CHOH adsorbed on the Mo(321) surface precovered with 6.3 × 10^14 Br atoms/cm², lateral cell area: 1.11 nm²
functional: rev-vdW-DF2
net Bader charge on the adsorbate: -0.71 e
work function change on adsorption: 0.08 eV
highest harmonic wavenumber of the adsorbate: 3196 cm-1

NiCp2 adsorbed on Ru(0001), with a quarter layer of O in hcp hollows (2×2), non-dissociative adsorption, θ = 0.99 nm⁻²
functional: r2SCAN+rVV10
remark: partly dissociated, with a bond stretched by over 18%
net Bader charge on the adsorbate: -0.14 e
work function change on adsorption: -0.94 eV
magnitude of the adsorbate's Hirshfeld spin moment: 0.00 μB

SiH₂Cl adsorbed on the Cl-precovered (8.1 nm⁻²), Si-terminated (112) surface of tetragonal MoSi₂, lateral cell area: 1.24 nm²
functional: rev-vdW-DF2
remark: the surface itself rearranges; the layer rearranges into a higher form than its reference, and a lower one may exist; the layer has a lower arrangement that the search missed; may include a further rebuilding of the surface
net Bader charge on the adsorbate: 0.08 e
work function change on adsorption: -0.14 eV
highest harmonic wavenumber of the adsorbate: 2186 cm-1

CHOH on Rh(111) at an initial Cp coverage of 1.3 nm⁻², lateral cell area: 1.57 nm²
functional: rev-vdW-DF2
net Bader charge on the adsorbate: -0.14 e
work function change on adsorption: 0.05 eV
highest harmonic wavenumber of the adsorbate: 3275 cm-1

SiH2(NHtBu)2 adsorbed on Si(111), with one Cl on each top Si atom, non-dissociative adsorption, θ = 0.65 nm⁻²
functional: r2SCAN+rVV10
net Bader charge on the adsorbate: 0.03 e
vacuum level shift on adsorption: 0.08 eV

HI on acac-precovered Ir(111) (3.1 acac/nm²), 1.61 nm² cell, acac: acetylacetonate
functional: rev-vdW-DF2
remark: the layer has a lower arrangement that the search missed; the search may have missed a lower arrangement of the layer
net Bader charge on the adsorbate: 0.01 e
work function change on adsorption: 0.00 eV
highest harmonic wavenumber of the adsorbate: 2201 cm-1

RuCp2 adsorbed on bare Co(0001), coverage 1.19 per nm², intact
functional: r2SCAN+rVV10
remark: partly dissociated, with a bond stretched by over 18%; at best metastable, as a reacted form is lower in r2SCAN+rVV10
net Bader charge on the adsorbate: -0.76 e
work function change on adsorption: -1.68 eV
magnitude of the adsorbate's Hirshfeld spin moment: 0.14 μB

cyclo[CCHCH2CH2CHCHCHCH] adsorbed on Al/Cu-terminated θ-CuAl2(101)
functional: rev-vdW-DF2
net Bader charge on the adsorbate: -1.74 e
work function change on adsorption (one adsorbate per 1.41 nm²): -0.34 eV
highest harmonic wavenumber of the adsorbate: 3030 cm-1

SiH2I2 adsorbed on bare Al(111), coverage 0.91 per nm², intact
functional: r2SCAN+rVV10
remark: some Bader basins are ill defined
net Bader charge on the adsorbate: -1.39 e

Me-amd adsorbed on Si-terminated NiSi2(111) precovered with 15.6 Si per nm², 1.15 nm² cell, Me-amd: N,N'-dimethylacetamidinate
functional: rev-vdW-DF2
remark: the surface itself rearranges; the layer rearranges into a lower form than its reference
net Bader charge on the adsorbate: -0.84 e
work function change on adsorption: -1.64 eV
highest harmonic wavenumber of the adsorbate: 3091 cm-1

atomic hydrogen on the cobalt/silicon-terminated CoSi(100) surface precovered with iodine at 5.1 atoms/nm², lateral cell area: 1.17 nm²
functional: rev-vdW-DF2
remark: the search may have missed a lower arrangement of the layer
net Bader charge on the adsorbate: -0.20 e
work function change on adsorption: -0.05 eV
highest harmonic wavenumber of the adsorbate: 1361 cm-1

H adatom on Al/Ni-terminated NiAl(110) with 5.3 Al(CH₃) per nm² preadsorbed, lateral cell area: 0.94 nm²
functional: rev-vdW-DF2
net Bader charge on the adsorbate: -0.39 e
work function change on adsorption: -0.03 eV
highest harmonic wavenumber of the adsorbate: 1146 cm-1

Mo(NH3)P(PF3)3 adsorbed on Mo/N-terminated β-Mo2N(001)
functional: rev-vdW-DF2
remark: some starts fell apart, so it may be short-lived
net Bader charge on the adsorbate: -1.01 e
work function change on adsorption (one adsorbate per 1.62 nm²): 0.34 eV
highest harmonic wavenumber of the adsorbate: 3396 cm-1

SiHMe3 adsorbed on bare bixbyite Y2O3(111), non-dissociative adsorption, θ = 0.52 nm⁻²
functional: r2SCAN+rVV10
remark: at best metastable, as a reacted form is lower in r2SCAN+rVV10
net Bader charge on the adsorbate: -0.03 e
vacuum level shift on adsorption: -0.37 eV

SiH3SiH2 adsorbed on Si-terminated TaSi2(10-12) precovered with 11.8 Si per nm², 1.53 nm² cell
functional: rev-vdW-DF2
net Bader charge on the adsorbate: 0.15 e
work function change on adsorption: -0.26 eV
highest harmonic wavenumber of the adsorbate: 2155 cm-1